DFT results

SiOCH, modeled as methylated amorphous SiO2 with 2.8 Si-CH3 and 1.4 OH per nm², butanoic acid adsorbed, 1.45 nm² surface unit cell / optB88-vdW//r2SCAN+rVV10 (remark: not checked against measurements; one patch of a glass that a learned potential made; the slab may have a lower form) / adsorption energy for molecular (undissociated) adsorption, negative if favorable: -1.12 eV